formula  space group  theory  cell length a [angstrom]
Ni₃Cd₄Sn₃  Im-3m  DFT-PBE  9.230